Computed values

## SnGe12Si3 [Pm]
DFT (r2SCAN) results
volume: 22.9 Å³/atom